Computed values

Compound & Space group & System & Theory & Remark & Result \\
\hline
TaVC2 & R-3m & - & LDA & - & density of states N(E) averaged over approximately EF ± 0.2 eV 0.421 states/eV per atom; average Fermi velocity 4.805 10⁵ m/s \\
NiAs-type MoN & P63/mmc & +4.5% biaxial strain in the (0001) plane, other dimensions held & PBE & - & density of states N(E) averaged over approximately EF ± 0.2 eV 0.543 states/eV per atom; average Fermi velocity 6.087 10⁵ m/s; elastic strain energy 86.46 meV atom⁻¹; half-trace of the in-plane stress tensor (compression negative) 27.46 GPa \\
rhombohedral C1 Ge2 Si2 & R3m & pressure: 1 GPa & rev-vdW-DF2 & - & density of states N(E) averaged over approximately EF ± 0.2 eV 0.132 states/eV per atom \\
beta-tin-type indium antimonide & I-4m2 & (001) in-plane biaxial strain of +1%, no out-of-plane cell relaxation & r²SCAN+rVV10 & - & density of states N(E) averaged over approximately EF ± 0.2 eV 0.394 states/eV per atom; average Fermi velocity 12.46 10⁵ m/s \\
orthorhombic Co1 Fe1 Ni4 Pt2 & Pmmm & - & PBE & - & density of states N(E) averaged over approximately EF ± 0.2 eV 1.183 states/eV per atom; spin polarization P close to the Fermi level -65.52 %; maximum local spin moment 2.909 μ_B \\
Se4 Sn1 Zr1 & - & 2D sheet & PBEsol & - & density of states N(E) averaged over approximately EF ± 0.2 eV 0.201 states/eV per atom \\
tetragonal Cd1 S2 Sn1 & P4/mmm & - & PBEsol & - & density of states N(E) averaged over approximately EF ± 0.2 eV 0.191 states/eV per atom \\
tetragonal Au1 La2 Zn1 & P4/mmm & - & PBE & - & density of states N(E) averaged over approximately EF ± 0.2 eV 0.941 states/eV per atom; average Fermi velocity 3.344 10⁵ m/s \\
rhombohedral C2 Hf1 W1 & R-3m & (11-20) in-plane biaxial strain of -1.2% & r²SCAN & - & density of states N(E) averaged over approximately EF ± 0.2 eV 0.260 states/eV per atom; average Fermi velocity 6.494 10⁵ m/s; elastic strain energy 7.058 meV atom⁻¹; half-trace of the in-plane stress tensor (compression negative) -8.540 GPa \\
trigonal ordered W0.5Mo0.5N & P-3m1 & (0001) in-plane biaxial strain of -0.5% & rSCAN & - & density of states N(E) averaged over approximately EF ± 0.2 eV 0.423 states/eV per atom; average Fermi velocity 7.637 10⁵ m/s \\
orthorhombic Nb1 O4 Sn1 & Cmmm & pressure: 6 GPa & PBEsol & - & density of states N(E) averaged over approximately EF ± 0.2 eV 0.262 states/eV per atom \\
monoclinic As1 Ni2 P1 Se6 & Cm & (001) in-plane biaxial strain of -2.4% & LDA & - & density of states N(E) averaged over approximately EF ± 0.2 eV 0.650 states/eV per atom; elastic strain energy 11.73 meV atom⁻¹; half-trace of the in-plane stress tensor (compression negative) -4.125 GPa \\
rhombohedral antimony & - & (0001) in-plane biaxial strain of -2% & PBEsol & doubtful & density of states N(E) averaged over approximately EF ± 0.2 eV 0.172 states/eV per atom \\
tetragonal N5 Sc4 Y1 & I4/mmm & uniaxial strain ∥ [001]: -1% & LDA & - & density of states N(E) averaged over approximately EF ± 0.2 eV 0.030 states/eV per atom \\
monoclinic Br1 Cu2 N1 & C2 & using the Cu2NCl cell parameters & r²SCAN+D3(BJ) & - & density of states N(E) averaged over approximately EF ± 0.2 eV 0.408 states/eV per atom; average Fermi velocity 4.296 10⁵ m/s \\
tetragonal Fe1 Ga2 Ge2 Mo1 & P-4m2 & uniaxial strain ∥ [100]: +1.6% & LDA & - & density of states N(E) averaged over approximately EF ± 0.2 eV 0.796 states/eV per atom; spin polarization P close to the Fermi level -13.13 %; maximum local spin moment 1.444 μ_B; elastic strain energy 0.874 meV atom⁻¹; σ (uniaxial, tension positive) 1.348 GPa \\
tetragonal Co4 Fe5 Ni1 & P4/mmm & (001) in-plane biaxial strain of +1% & PBEsol & - & density of states N(E) averaged over approximately EF ± 0.2 eV 0.928 states/eV per atom; spin polarization P close to the Fermi level -70.43 %; maximum local spin moment 2.725 μ_B; elastic strain energy 1.349 meV atom⁻¹; half-trace of the in-plane stress tensor (compression negative) 2.222 GPa \\
tetragonal C2 Ge1 Mn6 Zn1 & P4/mmm & shear strain of +6.75% between the [100] and [001] directions & PBE & - & density of states N(E) averaged over approximately EF ± 0.2 eV 0.721 states/eV per atom; spin polarization P close to the Fermi level -40.58 %; maximum local spin moment 2.167 μ_B \\
cubic boron phosphide & Fm-3m & - & PBE & - & density of states N(E) averaged over approximately EF ± 0.2 eV 0.374 states/eV per atom; average Fermi velocity 10.93 10⁵ m/s \\
orthorhombic Cl4 I4 Nb1 Sb1 & Pmmm & - & vdW-DF-cx & - & density of states N(E) averaged over approximately EF ± 0.2 eV 0.304 states/eV per atom \\
cubic Mo1 O6 Pb2 Ti1 & Fm-3m & using the Ba2TiMoO6 cell parameters & r²SCAN & - & density of states N(E) averaged over approximately EF ± 0.2 eV 0.283 states/eV per atom \\
orthorhombic Ba1 C1 Co2 N1 & Fmmm & - & LDA & - & density of states N(E) averaged over approximately EF ± 0.2 eV 0.549 states/eV per atom \\
trigonal zinc diselenide & P-3m1 & - & r²SCAN+D3(BJ) & - & density of states N(E) averaged over approximately EF ± 0.2 eV 0.643 states/eV per atom; average Fermi velocity 6.773 10⁵ m/s \\
rhombohedral La1 Sm1 & R-3m & +1.5% strain along the [1-100] axis, no transverse cell relaxation & PBE & - & density of states N(E) averaged over approximately EF ± 0.2 eV 4.454 states/eV per atom; spin polarization P close to the Fermi level 64.79 %; maximum local spin moment 5.635 μ_B; elastic strain energy 0.784 meV atom⁻¹; σ (uniaxial, tension positive) 0.660 GPa \\